amorphous-phase Ga$_2$O$_3$, Ga atom (neighbours O at 1.85, 1.95, 1.97 and 2.01 Å; nearest metal Ga at 2.88 Å; 1.67 Å from the defect) with the most spin in its sphere at an O vacancy (charge +1; the missing O was bonded to 3 Ga; nearest metals Ga at 1.7 Å, Ga at 1.9 Å, Ga at 2.5 Å, Ga at 3.0 Å and Ga at 3.5 Å)
functional: HSE06 on r2SCAN geometries
remark: not checked against measurements; a learned potential made the glass; this method's Ga and In couplings were 30 to 70% too small in two measured radicals; the isotropic part lacks core polarization; this form is never the stable one in HSE06
isotropic average Tr(A)/3 of the ⁶⁹Ga hyperfine tensor: 1384 MHz
⁶⁹Ga hyperfine tensor principal component with the smallest absolute value: 1328 MHz
⁶⁹Ga hyperfine principal value (intermediate in magnitude): 1329 MHz
largest-magnitude principal value of the ⁶⁹Ga hyperfine tensor: 1494 MHz

an O vacancy holding one H in amorphous In2O3, charge +1, with H bonded to In at 1.81 Å, In at 2.14 Å, and 2.76 Å from the nearest O
functional: r²SCAN
remark: a learned potential made the glass; this method's wavenumbers just missed their lab check
highest harmonic wavenumber of H: 1469 cm-1
net Bader charge of H: -0.43 e

cyclo-CH(CH$_2$CH$_3$)CH$_2$CH$_2$CH$_2$CH$_2$ adsorbed on Ru(10-15)
functional: detailed balance with unit sticking on r2SCAN+rVV10//rev-vdW-DF2
remark: the same calculation in rev-vdW-DF2 missed its lab check on binding energies
log10 of the desorption rate constant in s⁻¹ at 200 °C: 2.4
log10 of the desorption rate constant in s⁻¹ at 300 °C: 5.0
log10 of the desorption rate constant in s⁻¹ at 400 °C: 6.7

gaseous InH(OMe), name: hydrido(methoxo)indium
functional: binary-encounter-Bethe (BEB) theory on Hartree-Fock orbitals with an ωB97M-V threshold
remark: not checked against measurements
electron-impact TICS at 50 eV: 8.27 Å²
electron-impact TICS at 70 eV: 8.89 Å²
electron-impact TICS at 100 eV: 8.81 Å²
electron-impact TICS at 200 eV: 7.30 Å²
electron-impact TICS at 500 eV: 4.50 Å²
electron-impact TICS at 1000 eV: 2.80 Å²

amorphous In-Zn-O with In:Zn = 1:5, O atom (bonded to 2 In and 2 Zn at 1.97 to 2.35 Å), melt-quench model no. 2, without defects
functional: r²SCAN
remark: such values missed their lab check; a learned potential made the glass
C_Q (e²qQ/h) of ¹⁷O: -2.07 MHz
asymmetry parameter η of the electric field gradient tensor: 0.69

dizirconium silicide in I4/mcm, no. 140, off-stoichiometric, +0.2 at.% Zr
functional: r2SCAN + transition-state theory with r2SCAN vibrations
remark: this method missed its lab check on diffusion in compounds; a lower path may exist
Arrhenius activation energy of the c-axis mass-transport diffusion coefficient of complete formula units (not a tracer coefficient) at 300 °C: 2.22 eV
common logarithm of the c-axis net-transport diffusivity (not the tracer value) of whole formula units in cm²/s at 100 °C: -33.9
common logarithm of the c-axis net-transport diffusivity (not the tracer value) of whole formula units in cm²/s at 300 °C: -23.3
common logarithm of the c-axis net-transport diffusivity (not the tracer value) of whole formula units in cm²/s at 400 °C: -20.4
c-axis Arrhenius prefactor of the net-transport diffusivity of formula units, non-tracer: 0.0002 cm²/s
activation volume of the effective mass-transport diffusion coefficient of complete formula units, non-tracer, ∥ c: 0.36 atomic volumes

Cu2O(100) with 5.6 bridging OH per nm² (a model of copper's native oxide), reaction Hf(NMe2)4 → Hf(NMe2)3* + NMe2* (Hf(NMe2)4 = tetrakis(dimethylamido)hafnium) at a full inhibitor layer of 3-hexyne (bound by hexyne + H* → C6H11*; 2.8 per nm²), 1.43 nm² cell
functional: r2SCAN+rVV10
remark: not checked against measurements; a product has no bond to the surface, and might desorb; a surface atom is drawn up, over an unknown barrier
energy change of reaction from isolated reactants to adsorbed products: 0.57 eV

dissociative electron attachment to gas-phase ReO$_2$(NH$_2$) producing ReO$_2$⁻ and NH$_2$
functional: ωB97M-V//ωB97X-D3(BJ)
remark: not checked against measurements
minimum energy thermochemically required for the reaction at 0 K: 2.11 eV

amorphous In-Ga-Zn-O (In:Ga:Zn = 5:1:3), O atom (neighbours Zn at 1.88 Å (which has 4 O), Ga at 1.90 Å (4 O), Zn at 1.96 Å (4 O), Zn at 2.04 Å (4 O)), melt-quench model no. 2, without defects
functional: LAK ΔSCF on r2SCAN geometries
remark: not checked against measurements; a learned potential made the glass
E$_B$(O 1s) − ⟨E$_B$(O 1s, defect-free film)⟩: 0.80 eV

amorphous InGaZnO4 (cooled at 3 K/ps), O atom (bonded to 1 Ga and 3 Zn at 1.88 to 2.13 Å), defect-free, quenched sample 8
functional: r2SCAN with semicore states
remark: such values missed their lab check; a learned potential made the glass
C_Q (e²qQ/h) of ¹⁷O: 2.43 MHz

gaseous SnMeI, name: iodo(methyl)tin
functional: binary-encounter-Bethe (BEB) theory on Hartree-Fock orbitals with an ωB97M-V threshold
remark: not checked against measurements
ionization rate constant K$_{iz}$ for Maxwellian electrons at T$_e$ = 2 eV: 9.1e-16 m³/s
ionization rate constant K$_{iz}$ for Maxwellian electrons at T$_e$ = 3 eV: 5.8e-15 m³/s
ionization rate constant K$_{iz}$ for Maxwellian electrons at T$_e$ = 5 eV: 2.9e-14 m³/s
ionization rate constant K$_{iz}$ for Maxwellian electrons at T$_e$ = 10 eV: 1.2e-13 m³/s

wurtzite zinc oxide in P6$_3$mc, no. 186, N$_\text{O}$, most stable geometry for each charge state
functional: DD-r2SCAN
remark: not checked against measurements
ΔV$_{rel}$ (q = -1, E$_F$ = E$_V$): 0.7 Å^3
relaxation volume for q = -1, E$_F$ at the CBM: -1.8 Å^3
dΔE_f/dε for (001) in-plane biaxial strain (positive in tension), q = -1, ε$_F$ = 0 at the VBM: 5 meV/%
formation energy change per unit tensile strain under [100] uniaxial stress, q = -1, E$_F$ at the valence band maximum: 1 meV/%

the gas-phase reaction Mo(O)Et4 → Mo(O)HEt3 + C2H4
functional: transition-state theory on r2SCAN-D4//ωB97M-V
remark: not checked against measurements
log10 of the high-pressure-limit unimolecular rate constant k∞ in s⁻¹ at 200 °C: 2.2
log10 of the high-pressure-limit unimolecular rate constant k∞ in s⁻¹ at 300 °C: 4.0
log10 of the high-pressure-limit unimolecular rate constant k∞ in s⁻¹ at 400 °C: 5.3

NH$_2$/NH-terminated β-Si$_3$N$_4$(0001) (6.0 NH$_2$ nm⁻², 6.0 NH nm⁻²), band of the scissor of NH2 bonded to two Si (one mode per cell) at the reacting site after the step N-MoF5* + N2H4 → N-MoF4(NHNH2)* + HF (earlier: MoF6 binds at N-H and loses F as HF; one surface proton had also moved), A$_{cell}$ = 1.5 nm²
functional: GGA-PBEsol
remark: such values missed their lab check in r2SCAN+rVV10; the product may have lower forms
band position (harmonic approximation): 1517 cm-1

hydroxylated alpha-phase Al$_2$O$_3$ (0001) with 15.3 × 10¹⁴ bridging OH groups per cm², Si atom (in C4H12NSi; bonded to N and 2 C, and to O of the surface) of the adsorbed product of the step O-H* + SiMe2(NMe2)2 → O-SiMe2(NMe2)* + HNMe2, adsorbate coverage of 0.73 per nm²
functional: r2SCAN ΔSCF on r2SCAN+rVV10 geometries
remark: not checked against measurements; the product may have lower forms
ΔBE(Si 2p3/2) relative to Si bound to 2 N and 2 C in BDMADMS vapor: -0.54 eV
initial-state part of the Si 2p3/2 shift (relative to Si bonded to 2 N and 2 C in gaseous SiMe2(NMe2)2): 0.21 eV
final-state (screening) part of the Si 2p3/2 shift (relative to Si bonded to 2 N and 2 C in gaseous SiMe2(NMe2)2): -0.75 eV

Zn at the Ge site of monolayer GeSe in its puckered, phosphorene-type phase (free-standing)
functional: HSE06
remark: the defect holds the carrier little better than the perfect sheet does; an unsure charge correction; a charge is only barely stable; such values missed their lab check
double acceptor level (-/2-) above E$_v$: 1.92 eV
double acceptor level (-/2-) below E$_c$: -0.01 eV
vacuum-referenced (-1/-2) charge transition level: -3.20 eV

amorphous In-Ga-Zn oxide (In:Ga:Zn = 1:1:2), O atom (bonded to 1 Ga and 2 Zn at 1.85 to 2.03 Å), defect-free, quenched sample 2
functional: r2SCAN with semicore states
remark: such values missed their lab check; a learned potential made the glass
C_Q (e²qQ/h) of ¹⁷O: -3.40 MHz

the gas-phase reaction GeH3(NMe2) → GeH4 + MeN=CH2
functional: PBE0-D3(BJ)
remark: not checked against measurements
Δ‡H at 298 K (one step): 312.3 kJ/mol
entropy of activation at 298 K and 1 bar (one step): -4 J/(mol K)

Si$_{30}$C$_{10}$O$_{55}$H$_{30}$ supercell representing OSG (SiCOH) with 1 terminal methyl per 3 Si, reaction Si-CH3 + H2 → Si-H + CH4 of one molecule with one Si-CH3 bond, one bond chosen as representative, 1.84 Å long, coordination 3 O + 1 C at the attacked Si and 3 H + 1 Si at the leaving C, angles to the bond at that C 111°, 111°, 111°
functional: r2SCAN+rVV10
remark: the glass is a bond-switching model; other bonds change too
ZPE(TS) − ZPE(free gas) − ZPE(empty glass): 0.14 eV

CuCl$_2$(001) surface, reaction Cu* + 2 Cl* + CH3OH(g) → Cu vacancy + CuCl(OCH3)(g) + HCl(g) at a top Cu atom (originally bonded to 4 Cl), A = 1.67 nm² per surface cell
functional: RPBE//r2SCAN+rVV10
remark: r2SCAN+rVV10 missed its lab check on which materials etch; a lower magnetic state may exist; its electronic state is in doubt
overall reaction energy per removed atom: 1.80 eV

gaseous HCOOH, name: formic acid
functional: CCSD(T)//ωB97X-D3(BJ)
vertical ionization potential: 11.57 eV
adiabatic ionization potential: 11.27 eV

germanium-doped β-Ga$_2$O$_3$ (C2/m) at a doping level of 9.5×10²⁰ cm⁻³ (2.5% of the gallium sites), ordered array of neutral impurities, 4 nearest-neighbor O, pure host's r2SCAN lattice, local symmetry C$_s$, spin-orbit coupling neglected
functional: TASK on r2SCAN geometries
remark: not checked against measurements; another form is close in energy, and other methods may prefer it
ε$_F$ − ε$_c$ for the undoped host with a jellium background at matched electron concentration: 0.976 eV

the gas-phase reaction Mo(cod)(CO)4 → Mo(CO)4 + cod, cod: 1,5-cyclooctadiene
functional: PBE0-D3(BJ)
remark: not checked against measurements
BDE at 298 K: 224.6 kJ/mol
entropy change of the reaction at 298 K and 1 bar: 209 J/(mol K)

hydrogenated amorphous silicon carbonitride (SiCN:H) with 39% H (modelled as Si36N22C28H54), reaction Si-C + H2O → Si-OH + H-C of one molecule with one Si-C bond, at one 1.89 Å bond picked as typical, with the attacked Si bonded to 3 N and 1 C, and the leaving C to 2 H and 2 Si at angles of 107°, 110° and 115° to the bond
functional: PBE0-D3(BJ) on r2SCAN+rVV10 geometries
remark: the glass is a bond-switching model
calculated zone-centre energy gap of the cell prior to the molecule's arrival: 5.46 eV
calculated HOMO–LUMO gap of the reactant-complex cell at Γ: 5.50 eV
calculated transition-state band gap at Γ: 5.27 eV
calculated E$_g$ (supercell, Γ, product state): 5.43 eV